DFT results

compound	symmetry	system	method	remark	result
W(110) with 0.9 Cl per nm² on its terrace	-	etch step *WCl3 + *Cl → WCl4(g) (the W is an adatom, and takes Cl from the terrace), 1.13 nm² cell	rev-vdW-DF2//r²SCAN+rVV10	not checked against measurements; its electronic state is in doubt; the open-shell product is less sure	reaction energy (to the separated products) 5.95 eV
Si	Fd-3m	ordered Ga-for-Si substitution (1 per 16 Si sites), charge-neutral Si<sub>15</sub>Ga cell with F-43m symmetry, sheared on the (111) plane in the [11-2] direction, remaining stresses relaxed to zero	r2SCAN	-	distance between the Si-Ga neighbours that the load stretches most (at 38.5% shear strain) 2.503 Å; distance between the Si-Ga neighbours that the load stretches most (at 42% shear strain) 2.511 Å; distance between the Si-Ga neighbours that the load stretches most (at 45.5% shear strain) 2.523 Å
hydroxylated α-cristobalite SiO<sub>2</sub>(101) with 4.9 single silanols per nm²	-	reaction O-Sn(NMe2)3* + O → O-Sn(NMe2)2(NMeCH2)* + OH (hydrogen abstraction by a radical; following O-H* + Sn(NMe2)4 → O-Sn(NMe2)3* + HNMe2; the grafted Sn is bonded to one O of the surface), 1.63 nm² surface cell	rev-vdW-DF2//r²SCAN+rVV10	not checked against measurements; other bonds change too	reaction energy (from the separated reactants to the separated products) -1.43 eV
peroxide O-O bond arising from self-trapping of holes (net charge +2) in amorphous In-Ga-Zn-O with [In]:[Ga]:[Zn] = 1:2:1	-	on atoms within a few Å of an O site at the top of the valence band, originally bonded to Ga at 1.92 Å, Zn at 1.92 Å, Zn at 1.95 Å, In at 2.41 Å, Fermi level at the conduction band minimum, against the perfect film	r2SCAN	a learned potential made the glass; not checked against measurements, and a related check on crystals missed; one site in one model	formation energy (charge +2) 2.32 eV
Σ51 (117)[1-10] symmetric tilt grain boundary in bcc Mo	-	-	PBEsol	not checked against measurements	work of separation 5.01 J/m²
Nb + La system (two neutral atoms in free space)	-	lab energies for Nb on stationary La, classical scattering off the repulsive wall of the lowest electronic state found	scalar-relativistic r²SCAN	not checked against measurements	nuclear stopping cross section (at 167 eV) 429 eV Å²; nuclear stopping cross section (at 501 eV) 838 eV Å²; nuclear stopping cross section (at 1669 eV) 1550 eV Å²; nuclear stopping cross section (at 5007 eV) 2520 eV Å²
H + Al system (two neutral atoms in free space)	-	head-on approach along the lowest potential curve found, at the stated c.m. energy	scalar-relativistic LDA	not checked against measurements	distance of closest approach (at 1 eV) 1.068 Å; distance of closest approach (at 3 eV) 0.992 Å; distance of closest approach (at 10 eV) 0.832 Å; distance of closest approach (at 30 eV) 0.617 Å; distance of closest approach (at 100 eV) 0.3634 Å; distance of closest approach (at 300 eV) 0.212 Å
bare Ru(0001) surface	-	reaction HfCp(OMe)3 → C8H13HfO3* + H* (by C-H scission; HfCp(OMe)3 = (cyclopentadienyl)trimethoxohafnium) at a full inhibitor layer of acetylacetone (enol) (bound by Hacac → C5H7O2* + ½ H2; 2.5 per nm²), lateral cell area 1.57 nm², under 10 Pa of gas	transition-state theory on r²SCAN+rVV10	not checked against measurements; assumes that the H is carried off; the inhibitors move aside, over an unknown barrier; with estimated vibrations	log10 of the net rate per site in s⁻¹, ignoring competing reactions (150 °C) -5.3; log10 of the net rate per site in s⁻¹, ignoring competing reactions (250 °C) -5.5; log10 of the net rate per site in s⁻¹, ignoring competing reactions (350 °C) -5.6
a-HfO<sub>2</sub> slab with 6.7 surface OH per nm²	-	reaction O-H* + MoCl5 → O-MoCl4* + HCl at a full inhibitor layer of 3-hexyne (bound by hexyne + H* → C6H11*; 2.5 per nm²), 1.19 nm² supercell	r²SCAN+rVV10	an unconfirmed saddle; one patch of a glass that a learned potential made	Bader charge of the reacting O atom at the transition state -1.13 e; Bader charge of the reacting H atom at the transition state 0.45 e; Bader charge of the reacting Mo atom at the transition state 1.99 e; Bader charge of the reacting Cl atom at the transition state -0.45 e
gaseous cyclo[CH(CH(CH3)2)CH2CH2CH(CH3)CH2CH2]	-	10 Pa in a N<sub>2</sub> background of 100 Pa	unimolecular rate theory on CCSD(T)//PBE0-D3(BJ)	the same calculation in ωB97M-V missed its lab check on main-group rates; faster routes may be missing	log10 of an upper bound on the total one-step unimolecular decomposition rate in s⁻¹ (100 °C) -27.7; log10 of an upper bound on the total one-step unimolecular decomposition rate in s⁻¹ (200 °C) -17.3; log10 of an upper bound on the total one-step unimolecular decomposition rate in s⁻¹ (300 °C) -10.5; log10 of an upper bound on the total one-step unimolecular decomposition rate in s⁻¹ (400 °C) -5.7; temperature at which an upper bound on the total one-step unimolecular decomposition rate reaches 0.01 s⁻¹ 505 °C
slab model of the monoclinic ZrO<sub>2</sub> (-111) surface (P21/c, free-standing, 5 cation layers)	-	adsorbate density 3 NH<sub>3</sub>/44 Å² on each face	LDA on r²SCAN+rVV10 geometries	not checked against measurements; sensitive to the arrangement of H	magnitude of the difference between its faces' vacuum levels 0.00 eV
corundum (Al<sub>2</sub>O<sub>3</sub>)	-	missing aluminum atom, charge +1, spin 1, about C1 symmetry, nucleus: O with 4 Al at 1.86 to 1.99 Å, 2.3 Å from the atom with the most spin	r²SCAN on HSE06 geometries	the state is in doubt	quadrupole coupling eQVzz/h of ¹⁷O 2.93 MHz; net spin on the atom (in its Voronoi cell) 0.128 electrons